{"compound": "BeCdHgS3", "space_group": "Cm", "method": "HSE06", "calculated VBM–CBM gap [eV]": 2.07}
{"compound": "K2AlF6 (potassium aluminum fluoride)", "space_group": "P-3m1", "method": "r2SCAN", "wavenumber of the lowest-lying optical phonon at the Brillouin zone centre (negative if imaginary) [cm^-1]": 40.99}